Simulation summary

compound, space group, theory, result
AgMn2Te4, Fd-3m, r2SCAN+rVV10, C11 62.8 GPa; C12 48.0 GPa; C44 14.8 GPa
monoclinic Ca6Si2O, P2_1/c, DFT (r2SCAN), C44 39.3 GPa; C55 36.2 GPa; C66 31.7 GPa; C15 0.4 GPa; C25 -0.7 GPa; C35 -0.1 GPa
triclinic Zn(IO3)2·2H2O, P-1, r2SCAN+rVV10, C24 6.0 GPa; C25 -2.5 GPa; C26 -6.5 GPa; C34 8.2 GPa; C35 -10.9 GPa; C36 -4.3 GPa
orthorhombic BaCu2S3, Immm, DFT (r2SCAN), C44 11.7 GPa; C55 14.3 GPa; C66 38.2 GPa
monoclinic Y4NiCu3, Pm, DFT (r2SCAN), C11 106 GPa; C12 61.6 GPa; C13 56.1 GPa; C22 118 GPa; C23 58.0 GPa; C33 102 GPa
triclinic C12H22N6O10, P-1, r2SCAN+rVV10, C24 -2.0 GPa; C25 2.3 GPa; C26 1.5 GPa; C34 3.0 GPa; C35 -1.0 GPa; C36 0.1 GPa
La2ScGaO6, P21/c, DFT (r2SCAN), C46 7.3 GPa
K2Na(CO3)(HCO3)·2H2O, Pnma, r2SCAN+rVV10, C44 7.3 GPa; C55 13.4 GPa; C66 5.0 GPa
tetragonal TaNiAu2, P4mm, DFT (r2SCAN), C11 201 GPa; C12 168 GPa; C13 172 GPa; C33 207 GPa; C44 64.7 GPa; C66 37.6 GPa
orthorhombic Ti6Co5, Cmmm, DFT (r2SCAN), C11 236 GPa; C12 100 GPa; C13 88.1 GPa; C22 232 GPa; C23 88.8 GPa; C33 251 GPa
tetragonal Sc5Ru4Pd, P4/mmm, DFT (r2SCAN), C11 258 GPa; C12 88.8 GPa; C13 89.4 GPa; C33 249 GPa; C44 44.7 GPa; C66 48.6 GPa
monoclinic LiHgNpO5, C2/c, DFT (r2SCAN), C44 14.3 GPa; C55 36.2 GPa; C66 16.7 GPa; C15 -19.0 GPa; C25 -7.3 GPa; C35 13.6 GPa
monoclinic Cu(HSeO3)2·2H2O, P2_1/c, r2SCAN+rVV10, C11 44.5 GPa; C12 23.8 GPa; C13 16.2 GPa; C22 45.6 GPa; C23 24.5 GPa; C33 75.1 GPa
orthorhombic SrNiC2, Amm2, DFT (r2SCAN), C11 152 GPa; C12 45.9 GPa; C13 52.7 GPa; C22 272 GPa; C23 78.4 GPa; C33 229 GPa
tetragonal MgAg5In2, I4/mmm, DFT (r2SCAN), C11 104 GPa; C12 65.6 GPa; C13 82.0 GPa; C33 84.1 GPa; C44 46.2 GPa; C66 35.2 GPa
hexagonal SrCu2Zn3, P6/mmm, DFT (r2SCAN), C11 103 GPa; C12 48.7 GPa; C13 64.2 GPa; C33 124 GPa; C44 37.7 GPa
hexagonal zirconium monotelluride, P-6m2, DFT (r2SCAN), C11 137 GPa; C12 62.8 GPa; C13 80.8 GPa; C33 200 GPa; C44 103 GPa
monoclinic La6InSb2Te3, C2/m, r2SCAN+rVV10, C11 127 GPa; C12 16.8 GPa; C13 19.8 GPa; C22 88.7 GPa; C23 60.1 GPa; C33 89.0 GPa
orthorhombic La2CuAlS5, Cmc2_1, DFT (r2SCAN), C44 29.1 GPa; C55 49.0 GPa; C66 46.6 GPa
MnFeRuAs, F-43m, DFT (r2SCAN), C11 241 GPa; C12 141 GPa; C44 81.8 GPa
CuMnInSe3, Cm, r2SCAN+rVV10, C44 22.7 GPa; C55 19.9 GPa; C66 14.3 GPa; C15 -2.6 GPa; C25 -6.5 GPa; C35 9.0 GPa
tetragonal IrPd4In5, P4/mmm, DFT (r2SCAN), C11 183 GPa; C12 119 GPa; C13 137 GPa; C33 157 GPa; C44 64.6 GPa; C66 57.1 GPa
orthorhombic YRu2GaC, Cmcm, DFT (r2SCAN), C11 204 GPa; C12 130 GPa; C13 146 GPa; C22 285 GPa; C23 118 GPa; C33 245 GPa
Co2Sb3, R-3c, DFT (r2SCAN), C11 176 GPa; C12 81.5 GPa; C13 80.9 GPa; C33 165 GPa; C44 82.7 GPa; C14 -11.4 GPa